First-principles data

## Bi2Sb2As3P (Cm)
PBEsol results
computed band-gap energy: 0.00 eV

## Mo2O8W (P-3m1), 2D slab, 2 ML
PBEsol+DMFT results
computed band-gap energy: 0.00 eV

## Au3AgSn3 (R-3), (10-11) surface, 12.9 Å film
HISS results
computed band-gap energy: 0.00 eV

## AlInSr6 (100) (I4/mmm), t_film = 11.4 Å
HSE06 results
computed band-gap energy: 0.00 eV

## HgNa2Se2 (110) (I4/mmm), t_film = 9.0 Å
HSE06 results
computed band-gap energy: 2.33 eV

## Ba5Ca (10-10) (P-62m), t_film = 6.4 Å
HSE12s results
computed band-gap energy: 0.00 eV

## bismuth selenide (Cm)
optB86b-vdW results
computed band-gap energy: 0.15 eV
lab value: Bi2Se3 (tetradymite, R-3m): band gap = 0.27 eV (298 K)

## InSbSe2 (11-20) (R-3m), t_film = 6.2 Å
HSEsol results
computed band-gap energy: 0.00 eV

## HZO (110) (I4_1/amd), t_film = 7.1 Å
HSE12s results
computed band-gap energy: 4.98 eV

## Pd5S2 (001) (C2/c), t_film = 10.7 Å
HSE06 results
computed band-gap energy: 0.00 eV

## Ir3Sn4 (R-3m)
PBEsol results
computed band-gap energy: 0.00 eV

## In6S3Se2Te (Cm), 2D slab, 2 ML
PBE0@PBE results
computed band-gap energy: 2.43 eV

## BC2LaY (100) (I4mm), t_film = 7.5 Å
HSE12 results
computed band-gap energy: 0.20 eV

## Cs2MnF2Cl4 (I4/mmm)
PBEsol results
computed band-gap energy: 1.31 eV

## OSc6Sn2 (111) (Fm-3m), t_film = 10.2 Å
r2SCAN results
computed band-gap energy: 0.00 eV

## MoPdTa2 (110) (P4/mmm), t_film = 11.4 Å
r2SCAN-L results
computed band-gap energy: 0.00 eV

## CuHfPd (I4mm)
r2SCAN results
computed band-gap energy: 0.00 eV

## Al5FeMn4 (P4/mmm)
HSE06 results
computed band-gap energy: 0.00 eV

## PdPtSb2 (P-3m1)
rev-vdW-DF2 results
computed band-gap energy: 0.00 eV

## InNY2 (001) (Cmcm), t_film = 9.6 Å
r2SCAN results
computed band-gap energy: 0.00 eV

## AuMoV2, slab cut parallel to the (100) plane, ~9 Å thick, indexed on the ordered crystal's axes
HSE06 results
computed band-gap energy: 0.00 eV

## LaLi4O8Sb3 (I4mm)
PBEsol results
computed band-gap energy: 0.23 eV

## HfS6Zr3 (C2/m)
PBEsol results
computed band-gap energy: 0.00 eV

## BiPd2Sb5Zr4 (I-42m)
HSE06 results
computed band-gap energy: 0.00 eV

## ScAlN2 (P4/nmm), (100) surface, 12.3 Å film
HSE06 results
computed band-gap energy: 1.77 eV

## Ni5Ti (010) (Cmmm), t_film = 21.1 Å
LDA results
computed band-gap energy: 0.00 eV

## Li6S2Se (101) (I4/mmm), t_film = 4.0 Å
PBEsol results
computed band-gap energy: 3.19 eV

## MoRu2, slab cut parallel to the (0001) plane, thickness ~13 Å, Co replacing the outermost Ru atoms
HSE12s results
computed band-gap energy: 0.00 eV

## IrTa (110) (P4/mmm), t_film = 10.1 Å
HSE06 results
computed band-gap energy: 0.00 eV

## Pt2CuIn (I4/mmm), (100) surface, 8.1 Å film
HSE12s results
computed band-gap energy: 0.00 eV

## RhSeI (P21/m), sheet, 2 layers
HSE06+D3 results
computed band-gap energy: 1.79 eV

## BaPt2As2 (I4/mmm), (100) surface, 8.9 Å film
HSEsol results
computed band-gap energy: 0.00 eV